| compound | symmetry | system | theory | remark | result |
|---|---|---|---|---|---|
| OH-terminated α-cristobalite SiO2(101) with 4.9 single Si-OH groups per nm² | - | band of the antisymmetric Si-C stretch of CH3 bonded to Si (mixed with the skeletal bend at Si bonded to two C, Cl and O; rock of CH3 bonded to Si; one mode per cell) at the reacting site after the step O-H* + SiMe3Cl → O-SiMe2Cl* + CH4, supercell cross-section 1.6 nm² | rev-vdW-DF2 | such values missed their lab check in r2SCAN+rVV10; the product may have lower forms | wave number (harmonic) 800 cm⁻¹ |
| Si (001) (2×1 phase, H-capped elsewhere) | - | band of the rock of SiH2 bonded to C and Ge (mixed with the rock of CH3 bonded to Si; one mode per cell) at the reacting site after the step SiH3CH3(g) → SiH2CH3* + H* (at the two atoms of one dimer (bare Ge and bare Ge)), supercell cross-section 2.4 nm² | rev-vdW-DF2 | the product may have lower forms | wave number (harmonic) 420 cm⁻¹ |
| hydroxylated wurtzite ZnO(0001), with 5.6 bridging OH per nm² | - | band of the symmetric Mo-O stretch of O bonded to Mo and Zn (mixed with the skeletal bend at Zn bonded to four O; one mode per cell) at the reacting site after the step O-H* + MoO2Cl2 → O-MoO2Cl* + HCl, 1.1 nm² cell | GGA-PBEsol | such values missed their lab check in r2SCAN+rVV10; the slab has an unscreened polarization field; the product may have lower forms | wave number (harmonic) 832 cm⁻¹ |
| alpha-Al2O3 | - | complex formed by a carbon atom occupying an oxygen lattice site and a zirconium atom occupying an aluminum lattice site, charge -1, C1 symmetry, local vibrational mode: the highest of 2 | RPBE at r²SCAN's lattice | its lab check passed, but had no case like this | wave number within the harmonic approximation 1038 cm⁻¹ |
| β-Si3N4(0001) with 6.0 NH2 and 6.0 NH per nm² | - | band of the antisymmetric N-H stretch of NH2 bonded to Si (2 modes per cell) at the reacting site after the step N-H* + Hf(NEtMe)4 → N-Hf(NEtMe)3* + HNEtMe, 1.5 nm² cell | GGA-PBEsol | such values missed their lab check in r2SCAN+rVV10; the product may have lower forms | intensity-weighted band center in the harmonic approximation 3493 cm⁻¹ |
| HfSiO4 | I41/amd | Si on Hf's site next to a vacancy of O, charge +2, Cs symmetry, local vibrational mode: the 2nd highest of 5, mostly of atoms other than the defect's Si, in a phonon gap | r²SCAN | its lab check passed, but had no case like this | wave number within the harmonic approximation 837 cm⁻¹; harmonic vibrational frequency (96-site supercell) 836 cm⁻¹ |
| wurtzite AlN | P63mc | vacancy of Al next to interstitial H, charge -2, Cs symmetry, local vibrational mode: the highest of 3, mainly a stretch of N-H | PBEsol at r²SCAN's lattice | - | wave number within the harmonic approximation 3077 cm⁻¹ |
| monoclinic HfO2 | - | complex formed by a carbon atom occupying an oxygen lattice site and a lutetium atom occupying a hafnium lattice site, charge +3, at a 3-fold site of O, C1 symmetry, local vibrational mode: the highest of 3 | HSE06 at r²SCAN's lattice | its lab check passed, but had no case like this; the structure may be metastable in r2SCAN | wave number within the harmonic approximation 1342 cm⁻¹ |
| OH/H-terminated Ge(100)-(2×1) (one of each per dimer, all OH on the same side of the dimer row) | - | band of the bend of OH bonded to Ge (the higher in wavenumber of 2 such; 2 modes per cell) at the reacting site after the step O-H* + SiMe3(NMe2) → O-SiMe3* + HNMe2, supercell cross-section 1.3 nm² | GGA-PBEsol | the product may have lower forms | intensity-weighted band center in the harmonic approximation 1034 cm⁻¹ |